| Formula | Case | Method | Remark | Thermochemical threshold E_th(0 K) [eV] |
|---|---|---|---|---|
| gas-phase ion-pair formation e⁻ + Hhfac → CF3C(O)CHC(CF2)OH⁺ + F⁻ + e⁻ | parent molecule: hexafluoroacetylacetone (enol) | B2GP-PLYP-D3(BJ)//ωB97X-D3(BJ) | not checked against measurements | 9.90 |
| gas-phase electron-impact dissociative ionization e + Ni(CO)(PF₃) → Ni(CO)⁺ + PF₃ + 2e | - | r2SCAN-D4//ωB97X-D3(BJ) | not checked against measurements | 9.95 |
| gas-phase dissociative electron attachment e⁻ + BMeF → BMe + F⁻ | - | r2SCAN-D4//ωB97X-D3(BJ) | not checked against measurements | 3.07 |
| gas-phase electron-impact dissociative ionization e + Ru(OH)₂ → Ru(OH)⁺ + OH + 2e | - | CCSD(T)//ωB97X-D3(BJ) | not checked against measurements | 11.74 |
| the gas-phase dissociative ionization e⁻ + MoF → Mo + F⁺ + 2 e⁻ | - | B2GP-PLYP-D3(BJ)//ωB97X-D3(BJ) | not checked against measurements | 22.20 |
| the gas-phase dissociative electron attachment e⁻ + SiOFBr → SiOF⁻ + Br | - | CCSD(T)//ωB97X-D3(BJ) | not checked against measurements | 0.70 |
| the gas-phase dissociative ionization e⁻ + NiH(acac) → NiH + acac⁺ (rearranged) + 2 e⁻ | acac: acetylacetonato | PBE0-D3(BJ)//ωB97X-D3(BJ) | not checked against measurements | 11.92 |
| e + TaCl₃(OH) → Cl + TaCl₂(OH)+ + 2e (dissociative ionization, gas phase) | - | r2SCAN-D4//ωB97X-D3(BJ) | not checked against measurements | 11.47 |
| gas-phase ion-pair formation e⁻ + ZrCl2(NMe2)2 → ZrCl(NMe2)2⁺ + Cl⁻ + e⁻ | - | r2SCAN-D4//ωB97X-D3(BJ) | not checked against measurements | 7.56 |
| the gas-phase ion-pair formation e⁻ + Si(OH)(OMe)2 → Si(OMe)2⁺ + OH⁻ + e⁻ | - | r2SCAN-D4//ωB97X-D3(BJ) | not checked against measurements | 10.21 |
| the gas-phase dissociative ionization e⁻ + WO2(OH)(OtBu) → WO(OH)(OtBu) + O⁺ + 2 e⁻ | - | B2GP-PLYP-D3(BJ)//ωB97X-D3(BJ) | not checked against measurements | 20.77 |
| Cl-loss channel forming LaCl(SH)⁻ in DEA to gaseous LaCl₂(SH) | - | B2GP-PLYP-D3(BJ)//ωB97X-D3(BJ) | not checked against measurements | 3.99 |
| e + GeCl₂(NH₂)₂ → Cl + GeCl(NH₂)₂+ + 2e (dissociative ionization, gas phase) | - | ωB97M-V//ωB97X-D3(BJ) | not checked against measurements | 10.93 |
| gas-phase dissociative ionization e⁻ + 4-FC6H4NH2 → C6H6N⁺ (SMILES Nc1cc[c]cc1) + F + 2 e⁻ | parent molecule: 4-fluoroaniline | PBE0-D3(BJ)//ωB97X-D3(BJ) | - | 12.86 |
| the gas-phase ion-pair formation e⁻ + dmae → (CH3)2NCH2CHO⁺ + H⁻ + e⁻ | parent molecule: 2-dimethylaminoethoxyl radical | B2GP-PLYP-D3(BJ)//ωB97X-D3(BJ) | not checked against measurements | 7.96 |
| gas-phase dissociative electron attachment e⁻ + SbCl2(OMe) → SbCl(OMe)⁻ + Cl | - | ωB97M-V//ωB97X-D3(BJ) | not checked against measurements | 2.02 |
| the gas-phase dissociative electron attachment e⁻ + LaCl3(AsH3) → LaCl3⁻ + AsH3 | - | ωB97M-V//ωB97X-D3(BJ) | not checked against measurements | -0.80 |
| e + SbOBr₂ → Br + SbOBr+ + 2e (dissociative ionization, gas phase) | - | PBE0-D3(BJ)//ωB97X-D3(BJ) | not checked against measurements | 11.04 |
| gas-phase electron-impact dissociative ionization SiHF₂I + e⁻ → H⁺ + SiF₂I + 2e⁻ | - | B2GP-PLYP-D3(BJ)//ωB97X-D3(BJ) | not checked against measurements | 17.44 |
| the gas-phase dissociative ionization e⁻ + ZnMe(NiPr2) → ZnMe + NiPr2⁺ (rearranged) + 2 e⁻ | - | ωB97M-V//ωB97X-D3(BJ) | not checked against measurements | 8.20 |
| gas-phase dissociative ionization e⁻ + Ge(OH)(OiPr) → Ge(OiPr)⁺ + OH + 2 e⁻ | - | ωB97M-V//ωB97X-D3(BJ) | not checked against measurements | 10.73 |
| the gas-phase dissociative ionization e⁻ + nBuNH2 → nBu + NH2⁺ + 2 e⁻ | parent molecule: butylamine | ωB97M-V//ωB97X-D3(BJ) | - | 14.72 |
| dissociative electron attachment to gas-phase ZrCl(OH)₃ producing ZrCl(OH)₂⁻ and OH | - | r2SCAN-D4//ωB97X-D3(BJ) | not checked against measurements | 4.77 |
| gas-phase dissociative electron attachment e⁻ + SnCpMe3 → SnMe3 + Cp⁻ | - | r2SCAN-D4//ωB97X-D3(BJ) | not checked against measurements | 0.57 |